DFT results

Compound; Space group; Method; Result
Co3Na4O10Ti2; P-1, No. 2; r²SCAN+U; "largest local moment 0.90 μB; saturation magnetisation μ_0M_s 0.06 T; energy of the lowest non-ferromagnetic order relative to the ferromagnetic state 1 meV per magnetic atom"
KAcSiS4; P21/m; HSEsol; magnetization M 0.0 μ_B/atom
Be3Cl2H4; P1, No. 1; HSE; calculated energy gap 6.1 eV
F4NiZn; Cmmm, No. 65; r²SCAN; K_0 122 GPa